DFT results

HSE predicts that PbCa₃Se₄ [No. 74] has a calculated E_g of 2.17 eV.
LDA predicts that alpha-krypton(II) fluoride [No. 139] (pressurized to 0.5 GPa) has a calculated direct gap E_g,dir of 3.320 eV.
SevenNet-l3i5 (machine-learned potential) predicts that Ga₃AlAg₄S₈ [No. 5] has a ΔH_f of -0.58 eV/atom.
GGA-PBEsol gives NiCa₂N₂ [No. 12] a mean Ni-site bond distance (CN = 3) of 1.851 Å.
r²SCAN predicts that NbTaS₅ [No. 71] has a volume per atom of 24.6 A^3/atom.
CHGNet 0.3.0 (machine-learned potential) predicts that PdHfSb [No. 189] (ε_biax = +0.5% in the (0001) plane) has a volume per atom of 19.5 A^3/atom.
GGA-PBEsol gives GaMgF₅ [No. 15] a m_h* (harmonic average over directions) of 3.505 m_0.
LAK gives ruthenocene (C₁₀H₁₀Ru) a calculated direct gap E_g,dir of 3.984 eV.
r²SCAN predicts that Pb₅Si₈C [No. 160] (constrained to the Sn₅Si₈C lattice) has an average nearest-neighbor distance of 2.384 Å and an average distance from the Pb site to the atoms in its nearest-neighbour shell of 2.625 Å.
MN15-L predicts that Si9C7 [P3m1] (at 2 GPa) has a density of states within about 0.4 eV of the Fermi energy of 0.167 states/eV per atom.
LDA predicts that AlRuSr₂O₆ [No. 225] (under biaxial strain of +2% in the (001) plane, other dimensions fixed) (remark: not the ground state) has a density of states within about 0.2 eV of the Fermi energy of 0.520 states/eV per atom, a spin polarisation near the Fermi level of -2.62 % and a maximum local spin moment of 1.028 μ_B.
HSE gives Pb2ZrSnO6 [Pmm2] a calculated E_g of 3.86 eV.